First-principles data

## the aqueous cleavage of the Ga-Sb bond of GaCl2(H2O)-SbH2 (a cluster model of GaSb) by HF, 3 further explicit waters, etchant at 1 mol/L, a path on which the metal first binds the new group
ωB97M-V/SMD//B3LYP-D4 results
remark: this method missed its lab check; includes the metal's uptake of water; the metal may hold too few waters
electronic energy of the second intermediate (bond intact, new non-water ligand on the metal) relative to separated reactants: -19.6 kJ/mol